First-principles data

At the HSE level, substitutional C on the Al site (C_Al) in ordered AlSb0.125As0.875 (space group F-43m) (ordered alloy, 16e, first shell of 3 As and 1 Sb at 2.49 Å on average, atoms exchanged with elemental reservoirs) (remark: not checked against measurements) shows an E_form (E_F at midgap) of 4.86 eV, a favored charge state for the Fermi level at the gap center of 1 e, a formation energy (charge +1, Fermi level at VBM) of 4.03 eV, a formation energy (charge 0, Fermi level at VBM) of 5.27 eV and a formation energy (charge -1, Fermi level at VBM) of 6.89 eV.
At the HSE level, a Sn–vacancy defect pair (Sn_Ga–V_As) in cubic GaAs (minimum-energy configuration at every charge state) shows an algebraically smallest eigenvalue of P_ij, the elastic dipole tensor, in the 0 charge state (positive if the crystal expands) of -11.5 eV, an intermediate eigenvalue of the elastic dipole tensor in charge state 0 (positive for lattice expansion) of -2.3 eV and a highest principal component of the elastic dipole tensor, P_max (charge state 0, positive for expansion of the host) of 3.7 eV.
At the r2SCAN on HSE06 geometries level, substitutional Zn on the Mg site (Zn_Mg) in MgO (magnesium oxide) (space group Fm-3m) (charge +1, spin 1/2, about D2h symmetry, nucleus: O with 1 Zn at 2.02 Å and 5 Mg at 2.13 to 2.23 Å, with the most spin, mean of 2 alike) (remark: in a test radical the isotropic part was over 25% off the all-electron value) shows a ¹⁷O Fermi contact term of -34.6 MHz and a ¹⁷O anisotropic HFCC A_aniso (A∥ = A_iso + 2A_aniso) of -32.4 MHz.
According to rev-vdW-DF2//r2SCAN+rVV10, the etch step H2O2(g) → H2O (near the surface, with no covalent bond to it) + O (on the site's neighbour Si and a further Si), with the surface's Si-Si parted (the first reaction of H2O2 near the Si-Si back bond of (*Si)2(*SiH)SiH; biaxially strained by -2%) on Si(100)-(2×1):H with one H per dimer atom (simulation box with 1.14 nm² in-plane area) (remark: r2SCAN+rVV10 missed its lab check on barriers; another bond may react more easily) has a barrier height ΔE‡ above the adsorbed pre-reaction complex of 0.59 eV, an energy of the transition state with respect to the infinitely separated reactants of 0.34 eV and an overall E_a (max. rise from any state to a later state) of 0.59 eV.
At the r²SCAN level, a Ga atom (bonded to 4 O at 1.81 to 1.92 Å) (the lower in coupling of 2 such) in a-InGaZnO (In:Ga:Zn = 1:4:1) (pristine, quenched model 7) (remark: such values missed their lab check; a learned potential made the glass) shows a ⁷¹Ga quadrupolar coupling constant C_Q of -19.1 MHz and an EFG tensor asymmetry of 0.20.
At the rev-vdW-DF2 level, the surface step Mo(OH)Cl4* + H* → MoCl4* + H2O* on the Mo/Si-terminated (110) surface of tetragonal MoSi2 (remark: this method missed its lab check; the saddle is only one stage's, and another may be higher; DFT didn't follow the whole path) shows an E_act vs. separately adsorbed reactants of 1.13 eV.
At the r²SCAN level, an O atom (bonded to 3 In and 1 Zn; 3.53 Å from the defect) at an O vacancy holding two H (charge +2; as one H on metal and a hydroxyl; the missing O was bonded to 3 In and 1 Zn; nearest metals Zn at 1.7 Å, In at 2.0 Å, In at 2.6 Å, In at 3.0 Å and In at 3.6 Å) in amorphous indium-zinc oxide (1:3 In:Zn) (remark: such values missed their lab check; a learned potential made the glass) shows a ¹⁷O quadrupolar coupling constant C_Q of -1.70 MHz and an EFG tensor asymmetry of 0.16.
According to HSE06+D3(BJ), a Se vacancy with added NH near the interface of amorphous HfO2 on monolayer WSe2 (1.6 Å into the monolayer WSe2 from interface 1) (remark: one site in one model; not checked against measurements) has a passivation reaction energy (negative if exothermic) exchanging atoms with N2 molecules and H2 molecules (Fermi level at mid-gap of monolayer WSe2) of -3.25 eV and a passivation reaction energy (negative if exothermic) from NH3, releasing H2 (Fermi level at mid-gap of monolayer WSe2) of -2.14 eV.
At the r2SCAN+rVV10//rev-vdW-DF2 level, solid Fe(C11H16N)2 (C11H16N has SMILES c1cc[c-](CN2CCCCC2)c1) (P21/c molecular crystal with 2 formula units in the primitive unit cell) (remark: the same calculation in rev-vdW-DF2 missed its lab check on differences between like compounds) shows an electronic energy change on sublimation (no vibrational terms) of 155.5 kJ/mol and a heat of sublimation at 298 K of 151.3 kJ/mol.
According to r²SCAN, the 14 O atoms (those within 4 Å of the defect) at an O vacancy holding one H (charge +1; as H on metal; the missing O was bonded to 1 In, 1 Ga and 1 Zn; nearest metals In at 1.7 Å, Zn at 2.1 Å, Ga at 2.4 Å, In at 3.2 Å and In at 3.4 Å) in a-InGaZnO (In:Ga:Zn = 2:3:1) (remark: not checked against measurements; a learned potential made the glass; includes a lasting rearrangement of the glass; without the cell's charged background, about 0.2 eV higher per unit of positive charge) has a mean initial-state ΔE_B(O 1s) relative to the same atoms with no defect of -0.11 eV.
At the HSE06 ΔSCF on r2SCAN geometries level, an O atom (of a hydroxyl; neighbours Zn at 2.06 Å (which has 4 O), Zn at 2.14 Å (5 O), Ga at 2.15 Å (5 O); H at 0.970 Å; 0.97 Å from the defect) at interstitial H (charge +1; as a hydroxyl; nearest metals Zn at 2.5 Å, Zn at 2.5 Å, Ga at 2.7 Å, Zn at 2.9 Å and Zn at 3.3 Å) in amorphous gallium-zinc oxide (1:5 Ga:Zn) (remark: a learned potential made the glass; without the cell's charged background, about 0.2 eV higher per unit of positive charge) shows a core-electron binding energy shift ΔCEBE of O 1s from the O mean in the defect-free film of 2.33 eV.
According to HISS, the fluorine-on-oxygen substitutional defect in InGaZnO4 (amorphous) (where the host O had bonds of 1.96 Å to Zn and 2.03 and 2.08 Å to In, Fermi level at the bottom of the conduction band, with respect to 1/2 F2 and 1/2 O2) (remark: a learned potential made the glass; not checked against measurements; one site in one model) has a ΔE_f (charge +1) of -0.51 eV.
At the HSE level, O vacancy in amorphous In–Sn–Zn–O with a cation ratio In:Sn:Zn of 4:1:1 (average over 3 sites with 2 In + 1 Sn around the O site, E_F at the CBM, relative to ½O2) (remark: a learned potential made the glass; not checked against measurements) shows a ΔE_f (charge +2) of 1.31 eV.
According to r²SCAN, an O atom (bonded to 1 In and 3 Zn; 3.35 Å from the defect) at interstitial H (charge -1; as a hydroxyl; nearest metals Zn at 2.3 Å, Ga at 2.6 Å, In at 2.7 Å, In at 2.7 Å and In at 2.8 Å) in amorphous In-Ga-Zn oxide (In:Ga:Zn = 1:2:1) (remark: such values missed their lab check; a learned potential made the glass; metals trap two of the electrons, and in HSE06 such forms are almost never as stable as charge +1; includes a lasting rearrangement of the glass) has a ¹⁷O quadrupolar coupling constant C_Q of -1.89 MHz and an EFG tensor asymmetry of 0.63.
According to r2SCAN+rVV10, the reaction O-SiHMe(OEt)* + O3 → O-SiH(OEt)(OOOMe)* (oxidant's insertion; following O-H* + SiHMe(OEt)2 → O-SiHMe(OEt)* + EtOH; the grafted Si is bonded to one O of the surface) on α-cristobalite SiO2(101) with 4.9 single silanols per nm² (1.63 nm² cell) (remark: not checked against measurements; a lower path may exist; one determinant describes ozone poorly) has a ΔE‡ (from the adsorbed state) of 0.77 eV, an E_TS − E(separated reactants) of 0.46 eV, an activation energy of the reverse reaction of 3.39 eV and an energetic span of the reaction path (largest rise from any state to a later one) of 0.77 eV.
At the LAK on r2SCAN geometries level, a Zn atom (bonded to 4 O; 3.56 Å from the defect) at interstitial H (charge -1; as H on metal; nearest metals In at 1.9 Å, In at 1.9 Å, In at 2.3 Å, In at 3.0 Å and Zn at 3.6 Å) in amorphous indium-zinc oxide (5:1 In:Zn) (remark: such values missed their lab check; a learned potential made the glass; usually not the lowest form at this charge) shows a ⁶⁷Zn quadrupole coupling C_Q (eQV_zz/h) of 24.5 MHz.
According to r2SCAN molecular dynamics, the recoil ejection of AlF from the surface of initially bare α-Al2O3(0001), then modified (O replaced by 2 F: 5.1 per nm²) (kick along the outward normal to the group AlF as a whole, which has 2 Al-O and 2 Al-F bonds to the surface and whose Al lies 1.15 Å below the highest atom, 1.37 nm² cell at 0 K, one trajectory after a recoil of 7.644 eV, the departing fragment being the kicked atoms with any ligands that hung on them, less any that have broken away) (remark: may be off, as the trajectory didn't conserve energy well) has a Δz_frag at t = 231.74 fs of 3.51 Å.
According to HSE, substitutional Re on the In site (Re_In) in bixbyite In2O3 (space group Ia-3) (indium site having 6 oxygen neighbours, mean distance 2.19 Å, excess of spin-up over spin-down worth 0 μB at charge +4 and 1 μB at charge +3) (remark: such energies were too low in their lab check) has a vertical emission energy for recombination of a conduction band electron with the defect in charge state +4 of 1.11 eV.
At the r2SCAN+rVV10 level, a C atom (bonded to 3 H and C; one of 3 alike) of intact adsorbed AsH2(tBu) on bare Cu(111) (coverage 1.14 per nm²) shows a shortest C-H bond distance of 1.09 Å, a length of the longest carbon–hydrogen bond of 1.10 Å, a length of the C–C bond of 1.52 Å and a Δz above the uppermost heavy atom of the adsorbate-free surface of 3.5 Å.
At the r2SCAN on r2SCAN+rVV10 geometries level, the reaction Sr-O + H2 → Sr-H + H-O of one molecule with one Sr-O bond in SrTiO3 (amorphous) (one representative site: d(Sr–O) = 2.48 Å, attacked Sr neighbors 6 O, leaving O neighbors 1 Ti + 3 Sr, ∠Sr–O–X = 99°, 110°, 149° from this bond) (remark: barely checked against measurements; a learned potential made the glass; other bonds change too; probably about 0.2 eV too low, to judge by coupled cluster on molecules; the search is unsure in glasses with a metal; reducing the cations instead may be far more favourable; the attacked bond doesn't fully break) shows a barrier height ΔE‡ relative to the infinitely separated molecule and glass of 2.02 eV and an energy barrier relative to the most stable pre-reaction complex at the bond of 1.38 eV.
According to TASK, MoCo2B4 (molybdenum cobalt boride) (space group Immm) (remark: not checked against measurements) has a specific Sharvin conductance, (111) plane of 0.571 ×10¹⁵ S/m² and an average Sharvin conductance per unit area over all plane orientations of 0.513 ×10¹⁵ S/m².
At the HSE level, an Ag–S defect pair (Ag_Zn–S_O) in wurtzite ZnO (space group P63mc) (charge 0, spin 1/2, about C3v symmetry, nucleus: Zn with 4 O at 1.97 to 2.02 Å, 4.69 Å from the atom with the most spin) (remark: the isotropic part lacks core polarization) shows an a_iso(⁶⁷Zn) of 2.65 MHz and a ⁶⁷Zn anisotropic hyperfine constant b (A∥ = a + 2b) of 0.49 MHz.
At the HSE06 (partly with r2SCAN force constants) + T-matrix and Boltzmann transport level, substitutional Na on the Ga site (Na_Ga) in wurtzite GaN (1 × 10^20 defects per cm^3, each with charge +1 and 3 unpaired electrons, no scattering by free carriers, mean over crystal directions) (remark: the same calculation in r2SCAN missed its lab check on dopants that give free carriers; the defect's scattering is probably a little low; leaves out scattering by the defect's spin or reorientation; the change in the bonds probably reaches beyond the atoms calculated; from a small supercell, whose images affect the defect strongly) shows a lattice thermal conductivity reduction at 300 K of 65 % and a defect contribution to the thermal resistivity at 300 K of 7.6 m K/kW.
At the HSE06-D3(BJ)//r2SCAN+rVV10 level, the reaction Mg(NH2)2* → Mg vacancy + Mg(NH2)2(g) at a top Mg atom (originally bonded to 5 F) on MgF2(110) facet (periodic surface cell, 1.58 nm² in area) (remark: not checked against measurements; a state may be metastable) shows a desorption energy (E_des) of the etch product of 5.02 eV.
At the optB88-vdW//rev-vdW-DF2 level, the reaction Ir(MeCp)(chd)* → Ir(chd)* + (MeCp)* on Ir(211) precovered with 7.7 O per nm² (1.82 nm² cell, chd: 1,3-cyclohexadiene) (remark: the same calculation in rev-vdW-DF2 missed its lab check on clean surfaces' barriers; it binds differently on the clean surface) shows a change in transition-state energy from the clean surface, with both energies relative to the gas of 1.53 eV.
According to r2SCAN+rVV10//rev-vdW-DF2, SiH2Cl2* dissociation into SiHCl2* and H* on Si-terminated TaSi2(10-12) with 15.7 preadsorbed F atoms per nm² (slab area 1.53 × 10⁻¹⁴ cm² per cell) (remark: the same calculation in rev-vdW-DF2 missed its lab check on clean surfaces' barriers; the surface itself rearranges; the layer rearranges into a lower form than its reference; it may split as it lands; the layer has a lower arrangement that the search missed; counts from the reactant's rearranged layer; the search may have missed a lower arrangement of the layer; may include a further rebuilding of the surface) has an activation barrier relative to the adsorbed reactant of 1.80 eV.
At the r2SCAN on HSE06 geometries level, substitutional vanadium on the Si site next to interstitial C in 4H-SiC (4H polytype, charge +2, spin 1/2, on the quasi-cubic site of Si, about Cs symmetry, nucleus: C with 1 C at 1.44 Å and 3 Si at 1.90 to 1.99 Å, 2.92 Å from the atom with the most spin) shows a Voronoi spin population of the atom of 0.033 electrons.
At the r²SCAN level, an O atom (bonded to 1 Ga and 3 Zn; 3.04 Å from the defect) at an O vacancy holding one H (charge +1; as H on metal; the missing O was bonded to 1 In, 1 Ga and 2 Zn; nearest metals Zn at 1.9 Å, Zn at 2.0 Å, Ga at 2.4 Å, In at 2.4 Å and Zn at 2.9 Å) in amorphous In-Ga-Zn oxide (In:Ga:Zn = 1:3:6) (remark: not checked against measurements; a learned potential made the glass; without the cell's charged background, about 0.2 eV higher per unit of positive charge; with the core hole its sign may differ) shows an initial-state contribution to the O 1s binding energy shift from the average over O atoms in the defect-free film of -0.15 eV and an O 1s binding energy shift without final-state effects, relative to the same atom in the absence of the defect of 0.07 eV.
According to r2SCAN on HSE06 geometries, a B–N defect pair (B_Al–N_i) in 2H-AlN (q = +1, S = 1, approx. Cs point group) (remark: the ground state is unsure) has a total spin population on the Al atoms of 0.11 electrons, a total spin population on the B atoms of 0.05 electrons and a total spin population on the N atoms of 1.83 electrons.
According to ωB97M-V//ωB97X-D3(BJ), the reactant complex of the gas-phase protolysis TiCpCl3 + HCOOH → Ti(HCOO)Cl3 + CpH (singlet state) (remark: not checked against measurements) has an enthalpy change from the free reactants at 298 K of -30.7 kJ/mol.
At the r2SCAN+rVV10 level, a Cl atom (bonded to Al, and to Mo of the surface) of intact adsorbed AlMeCl2 on bare Mo(110) surface (adsorbed at an areal density of 0.89/nm²) (remark: at best metastable, as a reacted form is lower) shows an internuclear distance of the chlorine-aluminum bond of 2.30 Å, a r(Cl_ads–Mo_surf) of 2.54 Å and a Δz above the uppermost heavy atom of the adsorbate-free surface of 2.6 Å.
According to r2SCAN+rVV10, individual Y atom on free-standing graphene with a pore-6 defect (six atoms of one ring removed), its 6 edge atoms each decorated with a single F (remark: this method missed its lab check) has a penetration transition-state energy vs. free atom of -2.05 eV, an energy relative to bulk Y at the transition state for passing through of 2.28 eV and an energy of the penetration transition state referenced to the adatom on the pristine sheet of -0.30 eV.